- CaAl2Se2S2 (Cccm, #66): AFQMC on cohesion (against r2SCAN) correction by AFQMC to the cohesive energy 0.03 eV per atom